First-principles data

Within HISS, TiGeO₄ (I4̄m2) is found to have a theoretical band gap of 4.95 eV.
Mg3BN3 (P63/mmc) (-1% biaxial strain in the (0001) plane) was studied in TASK, where its theoretical band gap equals 3.08 eV.
Within DFT-r2SCAN, ordered Ge₀.₅Si₄.₅C (Pmm2) (uniaxially strained by +2.4% along [100]) is found to have a unit-cell parameter a of 3.689 Å, a b lattice parameter of 3.595 Å, a lattice parameter c of 15.17 Å, a ρ of 2.885 g/cc, a mean distance to the closest neighbouring atom of 2.195 Å and a shortest C nearest-neighbour distance of 2.009 Å.
Ti₂Te (P6₃/mmc) was studied in rev-vdW-DF2 (remark: without LO-TO splitting), where its highest phonon wavenumber at q = 0 (without LO–TO splitting) equals 322 cm-1.
Within DFT-PBEsol, CuLaSc₂ (P4mm) (remark: doubtful: two programs disagree under PBEsol) is found to have a net magnetization of 0.28 μB per atom.
Within PET-MAD-S 1.6 (machine-learned potential), ferroelectric LiTaO3 (R3c) (+1.6% biaxial strain in the (10-10) plane) is found to have an energy relative to the unstrained structure of 4.660 meV/atom and a mean biaxial stress (tension positive) of 4.393 GPa.
Within mBEEF, SnPbSSe (P2₁/m) (remark: doubtful: it includes the strain energy of another functional's geometry) is found to have a ΔHf of -0.43 eV atom⁻¹.
ilmenite-type zinc metasilicate (R3̄) (uniaxially strained by -2.25% along [11̄00]) was studied in r²SCANh, where its theoretical band gap equals 5.70 eV.
AlNaSe₂ (C2) (uniaxially strained by -2.4% along [010]) was studied in DFT-PBEsol (remark: without LO-TO splitting), where its highest phonon wavenumber at q = 0 (without LO–TO splitting) equals 435 cm-1.
Within DFT-r2SCAN, ordered AlP₀.₇₅Sb₀.₂₅ (Amm2) (remark: without LO-TO splitting) is found to have a highest phonon wavenumber at q = 0 (without LO–TO splitting) of 433 cm-1.
Within r²SCAN+SOC, TiF3 (Pm-3m) is found to have a density of states N(E) averaged over approximately EF ± 0.2 eV of 0.566 states/eV per atom, a maximum spin magnetic moment on a single atom of 0.928 μB and a maximum absolute local orbital moment of 0.026 μB.
InSc₅N₆ (Pmmm) was studied in SevenNet-0 (machine-learned potential), where its K0 equals 187 GPa.